First-principles data

Crystal; Case; Method; Remark; Stable charge across the gap of Ge [e]
Ge dangling-bond site (backing atoms Ge, Ge, O) with incorporated hydrogen in the vicinity of the interface of GeO2 with (001)-oriented Ge; d_int = 0.8 Å (in Ge, from interface #1); DFT-HSE06; "one site in one model; shallow levels aren't counted; a lower structure may be missing"; 0.00